First-principles data

Compound  Symmetry  Case  Functional  Remark  Result
BSb  P63/mmc, #194  -  rev-vdW-DF2  doubtful  unit-cell edge length c 7.692 Å
Sr2NF  R-3m, #166  -  GGA-PBE  -  volume 19.5 Å³ per atom
Ag3Al3AuSb  Pmm2, #25  -  GGA-PBE  -  theoretical band gap Eg 0.00 eV
PdPt3SiGe3  Pm  -0.5% biaxial strain in the (001) plane  PET-OMAD-S (machine-learned potential)  -  volume 15.7 Å³ per atom